Calculated properties

Q: What does GFN1-xTB (tight binding) give for Sn3SiGe4 in P-43m?
A: The GH is 24.20 GPa, the Young's modulus (Voigt–Reuss–Hill average) is 64.96 GPa, the mixing enthalpy with respect to F-43m SiGe and F-43m SnGe is -22.81 meV per atom, the Poisson's ratio νH in the Hill approximation is 0.342, the Vickers hardness predicted by an empirical model is 3.654 GPa and the longitudinal sound velocity vl (polycrystalline) is 4.384 km s⁻¹.

Task: estimate the PBEsol result for a (001) slab of InAs (thickness ~14 Å, P replacing the outermost As atoms).
Answer: DOS within ~0.2 eV of EF 0.654 states/eV per atom

Task: estimate the HSEsol result for a Ta2As3P(010) slab in Cm (10.0-Å-thick slab).
Answer: calculated band gap Eg 0.0 eV

Q: What does r2SCAN give for a sheet of Mn2AsPS6 (remark: doubtful: the result may owe much to the strain of another method's geometry)?
A: The magnetization M is 0.8 μ_B/atom.